DFT results

When substitutional gallium on the aluminum site in zincblende aluminium antimonide (neutral charge state) is calculated with hybrid DFT (HSE06), the Ga–Sb distance to the 4 nearest Sb neighbors is 2.66 Å and the Ga–Sb stretching force constant for the 4 nearest Sb neighbors is 5.0 eV/Å².